PET-OMat-S (machine-learned potential) gives Ba2La2CuO6 (space group I4/mmm) an elastic constant C44 of 37.03 GPa. PET-MAD-S 1.6 (machine-learned potential) predicts that WC (space group No. 186) (fixed WN cell) has an elastic constant C44 of 5.99 GPa. MACE-MPA-0 (machine-learned potential) gives In2AlBi3 (space group No. 156) an elastic constant C44 of 10.18 GPa. PET-MAD-S 1.6 (machine-learned potential) gives WCrO6 (space group P4/nmm) an elastic constant C44 of 22.92 GPa, a highest Gamma-point phonon wavenumber of the calculated cell of 1126 cm^-1, a Poisson's ratio (Voigt–Reuss–Hill average) of 0.184, an aggregate compressional wave velocity V_P of 4.934 km s⁻¹, a v_t (polycrystal) of 3.070 km s⁻¹ and an elastic Debye temperature θ_D of 417.4 K.